DFT results

When tetragonal Cs₄Sb₂IBrCl₁₀ [P4/mmm, tetragonal] is calculated with HSEsol, the volume is 33.4 Å³/atom.
We ran r²SCAN on rhombohedral ZrFe₅O₈ [R3m, rhombohedral] and found that its volume is 11.1 Å³/atom.
We ran r2SCAN+rVV10 on monoclinic SnBe₄S₄ [Pm, monoclinic] (non-spin-polarized) and found that its volume is 16.1 Å³/atom.
When CaCI [C2/m] is calculated with r2SCAN+rVV10, the volume is 27.4 Å³/atom.
We ran r²SCAN on Mn2IrAl [Pmmn] and found that its volume is 13.9 Å³/atom.
We ran r²SCAN on tetragonal ZrMgLu₂N₄ [I4/mmm, tetragonal] and found that its volume is 12.4 Å³/atom.
When monoclinic CrPt₂O₇ [P2₁, monoclinic] is calculated with r2SCAN+rVV10, the volume is 13.2 Å³/atom.
We ran r2SCAN+U on Na2CrMoO4 [P2/m] and found that its volume is 11.0 Å³/atom.
When trigonal CuFe₂Ge [P3̄m1, trigonal] is calculated with r²SCAN, the volume is 12.3 Å³/atom.
We ran r²SCAN on hexagonal TcNbP₂ [P6̄m2, hexagonal] and found that its volume is 14.8 Å³/atom.
When Sr2RuO5 [C2/c] is calculated with r²SCAN, the volume is 13.2 Å³/atom.
When Ba2PF [Pnma] is calculated with r²SCAN, the volume is 33.6 Å³/atom.
We ran HSEsol on trigonal Mg₂LiKSb₂ [P3̄m1, trigonal] and found that its volume is 27.4 Å³/atom.
We ran r²SCAN on triclinic La₂SiO₄ [P1, triclinic] and found that its volume is 16.4 Å³/atom.
We ran r²SCAN on monoclinic NbTaSi₂N₆ [P2₁, monoclinic] and found that its volume is 11.7 Å³/atom.
When Mn2MoGe [Fm-3m] (no spin) is calculated with r²SCAN, the volume is 12.3 Å³/atom.
When orthorhombic AuCo₂Cu₂CaGe₂O₁₂ [Pnnn, orthorhombic] is calculated with HSE, the volume is 9.4 Å³/atom.
We ran r²SCAN on Ta2MoC2 [I4/mmm] and found that its volume is 12.1 Å³/atom.
When cubic CoVLiGe [F4̄3m, cubic] is calculated with r²SCAN, the volume is 11.8 Å³/atom.
When monoclinic magnesium metastannate (MgSnO₃) [C2/m, monoclinic] (non-spin-polarized) is calculated with r²SCAN, the volume is 12.2 Å³/atom.
When triclinic Hg₃CaAs₆O₁₈Br₂ [P1, triclinic] is calculated with r²SCAN, the volume is 14.9 Å³/atom.
We ran r2SCAN+U on orthorhombic MgCu₃Ge₄O₁₂ [Pmma, orthorhombic] and found that its volume is 11.9 Å³/atom.
When monoclinic GeTa₂O₇ [Cm, monoclinic] is calculated with r2SCAN+rVV10, the volume is 12.9 Å³/atom.
We ran r²SCAN on Mg2PtAu [Fm-3m] and found that its volume is 16.4 Å³/atom.
We ran r²SCAN on orthorhombic Cd₂SrO₃ [Cmcm, orthorhombic] and found that its volume is 16.8 Å³/atom.
We ran r²SCAN on monoclinic AgTa₃Si [P2₁/m, monoclinic] and found that its volume is 16.8 Å³/atom.
When cubic Ti₂CdSe₄ [Fd3̄m, cubic] is calculated with r²SCAN, the volume is 23.8 Å³/atom.
We ran r²SCAN on orthorhombic Mg₃BaO₄ [Aem2, orthorhombic] and found that its volume is 12.6 Å³/atom.
When C15 Ir₂Ca [Fd3̄m, cubic] is calculated with r²SCAN, the volume is 17.8 Å³/atom.
When tetragonal Rh₃Fe₂Si [P4/nmm, tetragonal] is calculated with r²SCAN, the volume is 13.1 Å³/atom.
We ran r2SCAN+U+rVV10 on monoclinic SnCrF₇ [C2/c, monoclinic] and found that its volume is 11.8 Å³/atom.
We ran r²SCAN on tetragonal Ba₂Rb₂OTe₂ [I4/mmm, tetragonal] and found that its volume is 38.1 Å³/atom.